clean Pt(111), reaction Hf(NMe2)4 → Hf(NMe2)3* + NMe2* (Hf(NMe2)4 = tetrakis(dimethylamido)hafnium) at a full inhibitor layer of 3-hexyne (bound by hexyne → C6H9* + ½ H2; 3.0 per nm²), 1.67 nm² slab cell, gas phase at 10 Pa
functional: transition-state theory on optB88-vdW//r2SCAN+rVV10
remark: not checked against measurements; from a constrained structure, not a true saddle; with estimated vibrations
log10(k/s⁻¹) from the adsorbed state at 250 °C: -34.5

(101) surface of α-cristobalite SiO2 with a single-silanol density of 4.9 nm⁻², etch step (*CH2)(*O)2SiF + H2O(g) → (*CH2)(*O)SiF(OH) + *OH (H2O breaking the Si-O back bond; CH2 in place of one of the site's O neighbours), cell area 1.63 nm²
functional: transition-state theory on HSE06-D3(BJ)//r2SCAN+rVV10 with a ωB97M-V cluster correction
remark: r2SCAN+rVV10 missed its lab check on barriers; a higher saddle may lie on the way
log₁₀ of the barrier-crossing rate (s⁻¹ per free site) from the gas phase at 25 °C and 1 Torr: -18.4
log₁₀ of the barrier-crossing rate (s⁻¹ per free site) from the gas phase at 250 °C and 1 Torr: -9.9
log₁₀ of the barrier-crossing rate (s⁻¹ per free site) from the gas phase at 600 °C and 1 Torr: -5.2
log₁₀[k(25 °C)/s⁻¹] for reaction from the adsorbed complex: -17.5
log₁₀[k(250 °C)/s⁻¹] for reaction from the adsorbed complex: -5.1
log₁₀[k(600 °C)/s⁻¹] for reaction from the adsorbed complex: 1.4

the aqueous cleavage of the Si-O bond of SiH2(OSiH3)-OSiH3 (a cluster model of hydrogen silsesquioxane) by water, 3 further explicit waters, in pure water, associative path
functional: DLPNO-CCSD(T)/CBS//B3LYP-D4 plus ωB97M-V/SMD solvation
remark: this method missed its lab check
Gibbs free energy of activation ΔG‡ at 25 °C for the greatest climb from the reactants or any previously reached minimum: 86.8 kJ/mol
base-10 logarithm of the per-bond Eyring rate (s⁻¹) in neat water at 25 °C: -2.4

bare NiSi(010), in the setting Pnma, whose b is the shortest axis, Al atom (bonded to 2 C and Cl, and to 2 Ni of the surface) of intact adsorbed AlMe2Cl, coverage 0.89 per nm²
functional: PBEsol ΔSCF on r2SCAN+rVV10 geometries
remark: not checked against measurements; the thin slab distorts; the surface is metastable, as it has a lower form; at best metastable, as a reacted form is lower
Al 2p3/2 binding energy shift relative to Al bonded to 2 C and Cl in gas-phase AlMe2Cl, with the work function of the adsorbate-free surface added: -2.48 eV

decomposition of adsorbed Al(CH3)2Br to adsorbed Al(CH3)Br and adsorbed CH3 on the W(110) surface
functional: optB88-vdW//rev-vdW-DF2
remark: the same calculation in rev-vdW-DF2 missed its lab check; no saddle, as the path falls straight to the products; a reactant or product has no intact minimum
Ea,app along the proposed path (gas-phase reactant as reference): -2.38 eV

silicon (111) surface with one OH bonded to every outermost atom, C atom (in C3H9Si; bonded to 3 H and Si; one of 3 alike) of the adsorbed product of the step O-H* + SiMe3(NMe2) → O-SiMe3* + HNMe2, adsorbed at an areal density of 0.87/nm²
functional: r2SCAN ΔSCF on r2SCAN+rVV10 geometries
remark: not checked against measurements; an idealized termination; the product may have lower forms
C 1s binding energy shift vs. C bound to 3 H and Si in gas-phase DMATMS: -1.17 eV
C 1s BE shift (initial-state only, vs. C bound to 3 H and Si in TMSDMA gas): -0.02 eV
C 1s final-state shift relative to C bonded to 3 H and Si in gas-phase DMATMS: -1.15 eV

niobium–barium neutral-atom pair in isolation, energetically most favorable electronic state identified
functional: scalar-relativistic r2SCAN
highest occupied molecular orbital energy at a separation of 2.4 Å: -2.97 eV
highest occupied molecular orbital energy at a separation of 2.6 Å: -2.96 eV

Si-N bond breaking by H2O, with assistance from H3PO4, in the water-solvated Si(CH3)2(NH2)-NHSiH3 cluster model of SiCN, 3 added explicit waters, c(etchant) = 1 mol/L, associative path instead of the lowest path located
functional: PBE0-D3(BJ)/SMD//B3LYP-D4
remark: this method missed its lab check; ωB97M-V's Si-N barriers are far below those from measured etch rates
Gibbs free energy of activation ΔG‡ at 25 °C for the greatest climb from the reactants or any previously reached minimum: 48.7 kJ/mol